Computed values

YAu2Ga3 in C2/m / r2SCAN / reflectivity (450 nm): 60 % / reflectivity (550 nm): 59 % / reflectivity (633 nm): 59 % / reflectivity (650 nm): 59 %